Computed values

compound  space group  functional  result
cubic WC (tungsten carbide)  No. 216  revPBE  DOS at the Fermi level 0.498 states/eV per atom; average Fermi velocity 4.604 10⁵ m/s
monoclinic Lu2CrFeO6  No. 14  PBE+U  V/N 11.0 Å^3/atom